When the reaction O-Hf(OEt)3* → O-HfH(OEt)2* + MeCH=O (β-hydride elimination; following O-H* + Hf(OEt)4 → O-Hf(OEt)3* + EtOH; the grafted Hf is bonded to one O and one OH of the surface) on low-cristobalite SiO2(101) with 4.9 single silanol groups per square nanometre (1.63 nm² surface cell) is calculated with HSE06-D3(BJ)//r²SCAN+rVV10 (remark: not checked against measurements; the saddle may be that of another motion), the barrier height is 2.11 eV, the activation energy of the reverse reaction starting from the adsorbed products is 0.10 eV and the ΔE‡_overall, largest rise from any state to a subsequent one, desorption step included is 2.83 eV.
When the etch step (*Si)SiH2Cl + HCl(g) → *SiH + SiH2Cl2(g) (HCl breaking the last Si-Si back bond) on Si(111):H (1 H per top Si) (1.15 nm² surface cell) is calculated with RPBE//r²SCAN+rVV10 (remark: r2SCAN+rVV10 missed its lab check on barriers), the E_act (adsorbed reactants → TS) is 1.68 eV, the TS energy relative to isolated reactants is 1.70 eV and the reverse barrier height measured from the adsorbed product state is 2.41 eV.